Calculated properties

| compound | symmetry | functional | result |
|---|---|---|---|
| Ti5Ta2Nb2 | P-1 | r2SCAN | sizes of spin moments (with spin-orbit coupling, Ti) 0.36 μB |
| La3Ag2Sn4 | C2/m | r2SCAN | states at the Fermi level per eV per atom of its element (La 5d) 0.59; states at the Fermi level per eV per atom of its element (La 4f) 0.066; states at the Fermi level per eV per atom of its element (Ag 4d) 0.042; states at the Fermi level per eV per atom of its element (Sn 5s) 0.020; states at the Fermi level per eV per atom of its element (Sn 5p) 0.22 |
| MnVS3 | P21/m | r2SCAN | largest spin moment within a sphere 3.67 μB |
| K2CaCl4 | Pbam | r²SCAN+rVV10 | mean Bader charge (K) 0.86 e; mean Bader charge (Ca) 1.60 e; mean Bader charge (Cl) -0.83 e |